DFT results

* SrCu4As2 in R-3m: PBEsol E_form -0.36 eV/atom
* BaMg2As2 in I4/mmm: PET-OMAD-S (machine-learned potential) E_form -0.91 eV/atom
* 4Hb-tantalum disulfide: HSE06+D3(BJ) lowest Γ-point phonon frequency excluding acoustic modes (imaginary reported as negative) 26.25 cm-1
* Ba2Ge3Si in P-6m2: optPBE-vdW V/N 28.5 Å3/atom
* TaCo2In in Fm-3m: HSE06 calculated energy band gap 0.00 eV
* MgZn4Se2Te3 in R3m, -1% uniaxial strain along [1-100]: SevenNet-l3i5 (machine-learned potential) lowest Γ-point phonon frequency excluding acoustic modes (imaginary reported as negative) 28.90 cm-1
* AsSeCl in P3m1, at 2 GPa: r²SCAN+D3(BJ) V/N 22.6 Å3/atom
* Ag4Co in I4/m: HSE06 V/N 17.0 Å3/atom